[r2SCAN+D3(BJ)] cubic CdPo(110) slab (F-43m), 14.2 Å thick film: E_vac − E_CBM = 4.29 eV